Calculated properties

We ran HSE06 hybrid DFT on TeO3 (P-31c) and found that its smallest HSE06 direct gap between the first and second conduction bands near the band edge (up to 5 eV) is 2.63 eV. When Mg2ZnSeS2 (Cmc21) is calculated with HSE06 hybrid DFT, the smallest HSE06 direct gap between the first and second conduction bands near the band edge (up to 5 eV) is 1.10 eV. We ran HSE06 hybrid DFT on GaIn4N5 (P21) (carriers: electrons) and found that its smallest HSE06 direct gap between the first and second conduction bands near the band edge (up to 5 eV) is 2.36 eV. We ran HSE06 hybrid DFT on SnAl2Mg3Te8 (P-4) (carriers: electrons) and found that its smallest HSE06 direct gap between the first and second conduction bands near the band edge (up to 5 eV) is 1.14 eV.